Simulation summary

When a crystalline WAlC2 gate electrode on a-HfO2 is calculated with r2SCAN meta-GGA (remark: a learned potential made the glass), the work function of the separated electrode is 3.987 eV and the rigid work of separation is 1.925 J/m2.
When a Ca3Ni gate electrode on a-ZrO2 is calculated with r2SCAN meta-GGA (remark: a learned potential made the glass), the work function of the separated electrode is 2.858 eV.
When a crystalline CrPd gate electrode on a-HfSiO4, with 4.5 interfacial O atoms per nm² is calculated with r2SCAN meta-GGA (remark: a learned potential made the glass), the work function of the separated electrode is 5.314 eV and the rigid work of separation is 1.932 J/m2.
When a largely disordered PdZr gate electrode on a-ZrO2, with 7 interfacial O atoms per nm² is calculated with r2SCAN meta-GGA (remark: a learned potential made the glass), the work function of the separated electrode is 4.356 eV.
When Re3Pb on amorphous HfO2 is calculated with r2SCAN meta-GGA (remark: a learned potential made the glass), the work function of the separated electrode is 4.212 eV and the rigid work of separation is 0.227 J/m2.
We ran r2SCAN meta-GGA on a crystalline Cr3Mg gate electrode on a-HfO2, with 7 interfacial O atoms per nm² (remark: a learned potential made the glass) and found that its work function of the separated electrode is 3.825 eV and its rigid work of separation is 2.977 J/m2.
When a Tc3Si gate electrode on a-Al2O3 is calculated with r2SCAN meta-GGA (remark: a learned potential made the glass), the work function of the separated electrode is 4.255 eV and the rigid work of separation is 1.551 J/m2.
We ran r2SCAN meta-GGA on a largely disordered Mo3La gate electrode on a-ZrO2, with 7 interfacial O atoms per nm² (remark: a learned potential made the glass) and found that its work function of the separated electrode is 2.915 eV.
When crystalline PdRu on amorphous HfO2 with 2 O/nm² between them is calculated with r2SCAN meta-GGA (remark: a learned potential made the glass), the work function of the separated electrode is 5.446 eV and the rigid work of separation is 1.479 J/m2.
When a largely disordered IrMg gate electrode on a-HfO2 is calculated with r2SCAN meta-GGA (remark: a learned potential made the glass), the work function of the separated electrode is 3.643 eV and the rigid work of separation is 3.827 J/m2.
We ran r2SCAN meta-GGA on a crystalline PtTa gate electrode on a-HfSiO4, with 2 interfacial O atoms per nm² (remark: a learned potential made the glass) and found that its work function of the separated electrode is 4.806 eV and its rigid work of separation is 1.934 J/m2.
When crystalline HfVN2 on amorphous ZrO2 with 4.5 O/nm² between them is calculated with r2SCAN meta-GGA (remark: a learned potential made the glass), the work function of the separated electrode is 5.755 eV.